compound	symmetry	functional	result
ordered SiSe0.5S1.5	Cm	PBE+D3(BJ)	mean separation ⟨d⟩ between selenium and its 2 closest neighbors 2.285 Å; mean separation ⟨d⟩ between sulfur and its 2 closest neighbors 2.149 Å
ordered In0.5Ga0.5AlSe3	Pm	PBEsol	mean separation ⟨d⟩ between selenium and its 2 closest neighbors 2.449 Å
selenium disulfide (SeS2)	C2	PBE+D3(BJ)	mean separation ⟨d⟩ between selenium and its 2 closest neighbors 2.269 Å; mean separation ⟨d⟩ between sulfur and its 2 closest neighbors 2.168 Å
SSe5	C2	PBE+D3(BJ)	mean separation ⟨d⟩ between selenium and its 2 closest neighbors 2.406 Å; mean separation ⟨d⟩ between sulfur and its 2 closest neighbors 2.270 Å